| compound | symmetry | case | theory | remark | result |
|---|---|---|---|---|---|
| Ga4As3F3 | Cm | - | LDA | doubtful: the cells may differ in a second way, such as a distortion that only some of them made, so their differences needn't come from the stated change | hole eff. mass (directional harmonic avg.) 0.118 m0 |
| GaS | R3̄m | uniaxially strained by -1.2% along [112̄0] | r2SCAN | - | hole eff. mass (directional harmonic avg.) 0.510 m0 |
| C₅H₆IN₃O₂ | P2₁2₁2₁ | - | r²SCAN+D3(BJ) | doubtful | hole eff. mass (directional harmonic avg.) 7.586 m0 |
| CaIrO3-type Al₂O₃ | Cmcm | pressure: 1.5 GPa | GLLB-SC | - | hole eff. mass (directional harmonic avg.) 1.094 m0 |
| InGa₃Al₄N₈ | P3m1 | pressure: 6 GPa | GLLB-SC | - | hole eff. mass (directional harmonic avg.) 0.896 m0 |
| Ta₃NbO₆ | P1̄ | +2.4% strain along the [100] axis, no transverse cell relaxation | PBEsol | - | hole eff. mass (directional harmonic avg.) 1.811 m0; strain energy 6.474 meV per atom; uniaxial stress (tension positive) 6.593 GPa |
| NaK₅P₂ | P3m1 | - | r²SCAN-L | doubtful | hole eff. mass (directional harmonic avg.) 1.867 m0 |
| ScSb₃Se₄Te₂ | Cm | - | r²SCAN+D3(BJ) | - | hole eff. mass (directional harmonic avg.) 0.337 m0 |
| CH7N7O4 | Pc | -1% biaxial strain in the (001) plane | r²SCAN+D3(BJ) | doubtful | hole eff. mass (directional harmonic avg.) 4.361 m0 |
| BaAlGeH | P3m1 | uniaxially strained by +0.5% along [0001] | LDA | - | hole eff. mass (directional harmonic avg.) 0.618 m0; strain energy 0.050 meV per atom; uniaxial stress (tension positive) 0.244 GPa |
| Cd₄AsSe₂I | Ama2 | - | r2SCAN | - | hole eff. mass (directional harmonic avg.) 0.162 m0; energy difference ΔE with respect to the I4̄2m ordered configuration 6.265 meV per atom |
| C5H4N2O3Te2 | P-1 | - | HSE06+D3 | doubtful | hole eff. mass (directional harmonic avg.) 2.641 m0 |
| Ag2AlTlS4 | I-4 | - | r2SCAN | doubtful | hole eff. mass (directional harmonic avg.) 0.693 m0 |
| MgPb₃Se₂Te₂ | Cmmm | - | LDA | doubtful: the gap is so narrow that the bands may be inverted | hole eff. mass (directional harmonic avg.) 0.112 m0 |
| Y₆IrO₁₂ | R3̄ | - | r2SCAN | - | hole eff. mass (directional harmonic avg.) 2.912 m0; maximum local spin moment 1.671 μ_B |
| SiO₂ | P2₁2₁2₁ | (010)-plane biaxial strain: +2% | PBEsol | - | hole eff. mass (directional harmonic avg.) 1.667 m0; strain energy 0.723 meV per atom; mean in-plane stress (negative in compression) 0.771 GPa |